Computed values

- (010)-oriented Fe3Co surface (Cmmm), 5.9 Å thick: PBE work function φ 4.0 eV